DFT results

LDA predicts that a parallel bilayer of GaSe-type InS in AbbA AbbA stacking (stacking written from the bottom layer up, anion sites capitalized) (remark: not checked against measurements) has a stacking energy relative to AbbA BccB of 76.27 meV per unit cell and an interlayer separation measured between the facing planes of atoms of 3.608 Å.
r2SCAN+rVV10 predicts that a parallel bilayer of GaS with its upper layer shifted 5/12 of the cell's long diagonal from AbbA AbbA stacking (at -2% biaxial strain, sites lettered from the bottom, anions in capitals, AbbA BccB is at 1/3) (remark: not checked against measurements) has a stacking energy relative to AbbA BccB of 6.60 meV per unit cell, an interlayer separation measured between the facing planes of atoms of 3.269 Å and a ΔV (top vacuum − bottom vacuum) of -7.7 mV.
r2SCAN+rVV10 gives a parallel bilayer of GaSe-type InTe midway between AbbA BccB and AbbA CaaC stacking (stacking written from the bottom layer up, anion sites capitalized) (remark: not checked against measurements) a stacking energy relative to AbbA BccB of 22.06 meV per unit cell and an interlayer separation measured between the facing planes of atoms of 3.550 Å.
r2SCAN+rVV10 predicts that a bilayer of GaSe-type GaInS2 (S-Ga-In-S from the bottom) on GaSe-type GaInS2 (S-In-Ga-S from the bottom) midway between AbbA BccB and AbbA CaaC stacking (stacking written from the bottom layer up, anion sites capitalized) (remark: not checked against measurements) has a stacking energy relative to AbbA BccB of 17.04 meV per unit cell and an interlayer separation measured between the facing planes of atoms of 3.253 Å.
LDA gives a bilayer of GaSe-type Ga2SSe (S-Ga-Ga-Se from the bottom) on GaSe-type Ga2SSe (Se-Ga-Ga-S from the bottom) midway between AbbA BccB and AbbA CaaC stacking (stacking written from the bottom layer up, anion sites capitalized) (remark: not checked against measurements) a stacking energy relative to AbbA BccB of 15.75 meV per unit cell and an interlayer separation measured between the facing planes of atoms of 3.123 Å.
LDA gives a bilayer of GaSe-type GaInTe2 (Te-Ga-In-Te from the bottom) in AbbA CaaC stacking (sites lettered from the bottom, anions in capitals) (remark: not checked against measurements) a stacking energy relative to AbbA BccB of 7.45 meV per unit cell, an interlayer separation measured between the facing planes of atoms of 3.195 Å, a ΔV (top vacuum − bottom vacuum) of -162.8 mV, a rigid-layer shear mode frequency of 13.2 1/cm and an interlayer breathing mode frequency in the rigid-layer approximation of 21.9 1/cm.